DFT results

compound, system, method, remark, result
Te impurity at the Σ5 (210)[001] symmetric tilt grain boundary in face-centered cubic Cu, one solute atom per 0.86 nm², r2SCAN meta-GGA, this method missed its lab check, min E_seg vs. substitutional solute in bulk Cu (E_seg < 0: segregation favored) -1.08 eV
Ru at the coincidence interface of Cu(111) with N-terminated TiN(111), "substituting on the most open Cu site, one solute atom per 0.66 nm², matched at 4:3 surface cells, rotated by 30°, TiN strained by -2.4% and -2.4%", r2SCAN meta-GGA, "not checked against measurements; an idealized interface, with no sites tried inside the TiN; the two sides sheared, so it depends on the coverage", impurity segregation energy with respect to the substitutional position in bulk Cu (negative = attractive) 0.02 eV